## clean Cu(111), one impact of a neutral 25 eV H atom, normal incidence, impact parameters 0.71 and 1.90 Å to two top-layer Cu atoms, slab at 0 K, depth measured from the topmost host atom, positive inward
r²SCAN molecular dynamics results
remark: the total energy wasn't well conserved; one trajectory, not a mean; leaves out the loss to the electrons, which may be larger
rise in potential energy 0.1 fs into the simulation: -0.10 eV
rise in potential energy 1 fs into the simulation: -1.08 eV
rise in potential energy 1.9 fs into the simulation: -2.16 eV
rise in potential energy 2.8 fs into the simulation: -0.38 eV
rise in potential energy 3.8 fs into the simulation: 6.46 eV
rise in potential energy 4.8 fs into the simulation: -0.84 eV

## bare W(100), one impact of a neutral 25 eV He atom, incident along the normal, on a line that passes 1.87 Å from W at the top and 1.94 Å from W at the top, slab at 0 K, depths below the host's highest atom, negative above it
r²SCAN molecular dynamics results
remark: one trajectory, not a mean
rise in potential energy 0.4 fs into the simulation: 0.08 eV
rise in potential energy 2.3 fs into the simulation: 0.29 eV
rise in potential energy 4.1 fs into the simulation: 0.82 eV
rise in potential energy 6.1 fs into the simulation: 1.94 eV
rise in potential energy 8 fs into the simulation: 3.92 eV
rise in potential energy 10.2 fs into the simulation: 9.78 eV

## clean Mo(110), one impact of a neutral 15 eV Ar atom, projectile launched perpendicular to the surface, aimed to miss top-layer molybdenum by 0.87 Å and molybdenum 2.1 Å deep by 0.84 Å, 0 K substrate, depths taken from the highest host atom, negative above it
r²SCAN molecular dynamics results
remark: one trajectory, not a mean
rise in potential energy 49.4 fs into the simulation: 4.84 eV
rise in potential energy 63.6 fs into the simulation: 6.01 eV
rise in potential energy 76.3 fs into the simulation: 5.06 eV
rise in potential energy 88.3 fs into the simulation: 5.07 eV
rise in potential energy 111.8 fs into the simulation: 6.02 eV
rise in potential energy 123.4 fs into the simulation: 6.24 eV

## α-cristobalite SiO2(101) with 4.9 single silanols per nm², then modified (added HCl: 1.2 per nm²), recoil ejection of Cl from the surface, kick along the outward normal to the Cl atom, which has no covalent bonds to the surface and is outermost, 1.63 nm² cell at 0 K, one trajectory after a recoil of 6.161 eV
r²SCAN molecular dynamics results
rise in potential energy 8.8 fs into the simulation: 0.32 eV
rise in potential energy 19.3 fs into the simulation: 1.01 eV
rise in potential energy 28.3 fs into the simulation: 1.58 eV
rise in potential energy 38.8 fs into the simulation: 2.12 eV
rise in potential energy 49.3 fs into the simulation: 2.53 eV
rise in potential energy 61.3 fs into the simulation: 2.90 eV